First-principles data

Within DFT (r2SCAN), a barium dopant on a gallium site (BaGa) in ZB GaAs (q = -1, with off-site relaxation of the barium atom) is found to have a displacement of Ba from the lattice site of 0.78 Å.
A barium dopant on an aluminum site (BaAl) in sapphire (Al₂O₃) (q = -1, with off-site relaxation of the barium atom) was studied in DFT (r2SCAN), where its displacement of Ba from the lattice site equals 0.61 Å.